Simulation summary

r²SCAN predicts that an O atom (bonded to 1 In, 1 Ga and 1 Zn; 2.64 Å from the defect) at an O vacancy holding one H (charge +1; as H on metal; the missing O was bonded to 2 In, 1 Ga and 1 Zn; nearest metals Ga at 1.8 Å, In at 2.2 Å, In at 2.3 Å, Zn at 2.4 Å and In at 3.6 Å) in amorphous InGaZnO4 quenched at 270 K/ps (remark: such values missed their lab check; a learned potential made the glass) has an oxygen-17 quadrupolar coupling C_Q of 4.90 MHz and an electric field gradient asymmetry parameter of 0.35.